First-principles data

Calculations on MgZn2In2Se6 in P1 with PBEsol (remark: doubtful) yield an average high-frequency dielectric constant of 7.352 and a zero-frequency electronic refractive index (directional average) of 2.712.
Calculations on NaSe in P-1 with r²SCAN (remark: doubtful: two programs disagree under PBEsol) yield an average high-frequency dielectric constant of 4.825 and a zero-frequency electronic refractive index (directional average) of 2.197.
Calculations on hexagonal NaBrF2 in P63/mmc with AM05 yield an average high-frequency dielectric constant of 2.420 and a zero-frequency electronic refractive index (directional average) of 1.556.
With LDA, we obtain for trigonal KNaPH in P3m1 (remark: doubtful) an average high-frequency dielectric constant of 5.126 and a zero-frequency electronic refractive index (directional average) of 2.264.
Experimentally, unstrained CdS (P63mc) has an electronic permittivity of 5.38. Experimentally, unstrained CdS (wurtzite, P63mc) has a refractive index of 2.529. With AM05, we obtain for wurtzite CdS in P63mc (-2% uniaxial deformation along [0001]) (remark: doubtful) an average high-frequency dielectric constant of 6.073 and a zero-frequency electronic refractive index (directional average) of 2.464.
With PBEsol, we obtain for orthorhombic Ca3MgSe4 in Imm2 an average high-frequency dielectric constant of 4.758 and a zero-frequency electronic refractive index (directional average) of 2.181.
With HLE16, we obtain for monoclinic Rb2KTlI4 in P2/m an average high-frequency dielectric constant of 2.544 and a zero-frequency electronic refractive index (directional average) of 1.595.
With r2SCAN+D3(BJ), we obtain for monoclinic InAl4GaN6 in Cm an average high-frequency dielectric constant of 4.787 and a zero-frequency electronic refractive index (directional average) of 2.188.
With PBEsol, we obtain for trigonal Ca2CdZn3Te6 in P3m1 (remark: doubtful) an average high-frequency dielectric constant of 7.321 and a zero-frequency electronic refractive index (directional average) of 2.706.
Calculations on orthorhombic Ca2SnSe2S in Imm2 with r²SCAN yield an average high-frequency dielectric constant of 8.931 and a zero-frequency electronic refractive index (directional average) of 2.988.
With r2SCAN+D4, we obtain for orthorhombic BaSr3SbBr5 in Imm2 ((010) plane strained biaxially by -1.6%) an average high-frequency dielectric constant of 3.915 and a zero-frequency electronic refractive index (directional average) of 1.979.
Calculations on tetragonal Cs2MgPbTe4 in I-42m with PBEsol (remark: doubtful) yield an average high-frequency dielectric constant of 8.468 and a zero-frequency electronic refractive index (directional average) of 2.910.
With PBEsol, we obtain for trigonal BaTiP2S8 in P-3 ((0001) plane strained biaxially by +4.5%) (remark: doubtful) an average high-frequency dielectric constant of 10.94 and a zero-frequency electronic refractive index (directional average) of 3.308.
With PBEsol, we obtain for monoclinic NaAg3Br3I in Cm an average high-frequency dielectric constant of 4.179 and a zero-frequency electronic refractive index (directional average) of 2.044.
With r²SCAN, we obtain for orthorhombic Mg2Zn3O5 in Imm2 an average high-frequency dielectric constant of 3.611 and a zero-frequency electronic refractive index (directional average) of 1.900.
Calculations on cubic Rb2SiH6 in Fm-3m with r²SCAN yield an average high-frequency dielectric constant of 2.784, a zero-frequency electronic refractive index (directional average) of 1.668 and a birefringence (ne − no) of 0.000.
Calculations on triclinic NaBaAgSnTeS3 in P1 with r²SCAN yield an average high-frequency dielectric constant of 5.567 and a zero-frequency electronic refractive index (directional average) of 2.360.
Calculations on monoclinic SrCa2PbTeSe3 in Pm with PBEsol yield an average high-frequency dielectric constant of 7.453 and a zero-frequency electronic refractive index (directional average) of 2.730.
With PBEsol, we obtain for rhombohedral Sc3InYN5 in R3m (remark: doubtful) an average high-frequency dielectric constant of 10.67, a κl,avg (300 K) of 9.817 W/(m K), an in-plane (⊥ c) lattice thermal conductivity at 300 K of 11.20 W/(m K), a κph ∥ c at 300 K of 7.050 W/(m K), an average lattice thermal conductivity of the isotopically pure crystal at 300 K of 9.822 W/(m K) and a zero-frequency electronic refractive index (directional average) of 3.266.
Calculations on MgBe4CdTe6 in P3 with PBEsol yield an average high-frequency dielectric constant of 7.417, a zero-frequency electronic refractive index (directional average) of 2.723 and a birefringence (ne − no) of 0.040.
With r2SCAN+D3(BJ)-ATM, we obtain for MgB2S4 in I4/m an average high-frequency dielectric constant of 5.007, a zero-frequency electronic refractive index (directional average) of 2.238 and a birefringence (ne − no) of 0.229.
With PBEsol, we obtain for cubic BaCaAuAs in F-43m (remark: doubtful) an average high-frequency dielectric constant of 26.02, a κl,avg (300 K) of 0.682 W/(m K) and a zero-frequency electronic refractive index (directional average) of 5.101.
Calculations on monoclinic NaLiZrSe3 in C2/m with PBEsol (remark: doubtful) yield an average high-frequency dielectric constant of 8.457 and a zero-frequency electronic refractive index (directional average) of 2.908.
With r²SCAN, we obtain for Sc2AlF9 in P-3m1 (-1.6% biaxial strain in the (0001) plane) an average high-frequency dielectric constant of 2.049, a zero-frequency electronic refractive index (directional average) of 1.431 and a birefringence (ne − no) of 0.014.